| Formula | Space group | System | Method | Remark | Result |
|---|---|---|---|---|---|
| Al in place of one Ni atom in the top plane of the ferromagnetic Ni(100) surface | - | - | rev-vdW-DF2 | this method missed its lab check on pure metals | substitution energy (Al taken from solid Al, Ni returned to ferromagnetic solid Ni) -1.76 eV; segregation energy (from the like site 5.2 Å deep, negative if this site is favored) -0.16 eV |
| methylated amorphous SiO₂ with 2.8 × 10¹⁴ Si-CH₃/cm² and 1.4 × 10¹⁴ OH/cm² (SiOCH model) | - | reaction Mo(cht)(CO)3 → Mo(cht)(CO)2* + CO (Mo(cht)(CO)3 = tricarbonyl(cycloheptatriene)molybdenum), in-plane cell area 1.45 nm² | r2SCAN+rVV10 | one patch of a glass that a learned potential made; the slab may have a lower form | Mo-O distance at the transition state (a bond that the reaction forms) 2.41 Å; Mo-C distance at the transition state (a bond that the reaction breaks) 2.71 Å; lower bound on the transition state's imaginary frequency 82 cm-1 |
| first transition state in the aqueous oxidation of the Si-Si bond of Si(OH)3-SiH3 (a cluster model of silicon) by H2O2 with HF | - | 3 further explicit waters, etchant at 1 mol/L, its parts already together, multistep oxidation; at this point: Si-O forms and H transfer | ωB97M-V/SMD//B3LYP-D4 | - | Si-Si Wiberg bond order (bond to the leaving group) 0.87; intrinsic atomic orbital charge on the central Si 1.51 e; intrinsic atomic orbital charge on the leaving Si 0.28 e; Si-O Wiberg bond order (forming bond) 0.33 |
| cleavage of hydrogen from surface-bound CH₃C, with CH₂C and H both staying adsorbed, on NbSi₂(101̄2) terminated by silicon | - | - | optB88-vdW//rev-vdW-DF2 | the same calculation in rev-vdW-DF2 missed its lab check; the barrier may be too low, as DFT didn't follow the whole path | activation barrier from the adsorbed reactant 0.88 eV |
| NbAs | I41md | free-standing 1.77 nm thick (001) film, 12 atomic layers, unlike faces with the top one Nb-terminated, with 8.3 H atoms/nm² adsorbed in an ordered layer on the top face, 300 K, current along the less conductive in-plane <100> axis, by projection on atomic spheres | r2SCAN | magnetic here, unlike the bulk, perhaps spuriously; functionals differ widely on its moments | share of the ballistic conductance (layer 6 from the top, As) 2.0 %; share of the ballistic conductance (layer 7 from the top, Nb) 12.5 %; share of the ballistic conductance (layer 8 from the top, As) 1.5 %; share of the ballistic conductance (layer 9 from the top, Nb) 10.0 %; share of the ballistic conductance (layer 10 from the top, As) 2.4 %; share of the ballistic conductance (layer 11 from the top, Nb) 13.2 % |
| bare Mo(110) | - | O atom (bonded to C, and to Mo of the surface; accepting an H bond from O) of intact adsorbed acetylacetone (enol), coverage 0.89 per nm² | PBEsol ΔSCF on r2SCAN+rVV10 geometries | not checked against measurements | core-level O 1s binding-energy shift (relative to O bonded to C in gaseous Hacac, after adding the adsorbate-free surface's work function) -1.25 eV |
| a-InGaZnO₄ (low density, 5.24 g/cc) | - | O atom (bonded to 2 Ga and 2 Zn at 1.96 to 2.07 Å), quenched, defect-free, sample ID 6 | HSE06 on r2SCAN geometries | such values missed their lab check; a learned potential made the glass | quadrupole coupling C_Q of ¹⁷O 1.82 MHz |
| silicon (100)-(2×1) surface with one NH₂ group and one hydrogen atom per dimer and the groups lined up on one side of the row | - | band of the Hf-Cl stretch of Cl bonded to Hf (mixed with the motion of the slab's own bonds; the higher in wavenumber of 2 such; one mode per cell) at the reacting site after the step N-H* + HfCl4 → N-HfCl3* + HCl, 1.2 nm² per periodic cell | r2SCAN+rVV10 | the product may have lower forms | mean length of the stretching bonds 2.326 Å; Cartesian force constant between the bond's two atoms (along the bond) 14.6 eV/Å² |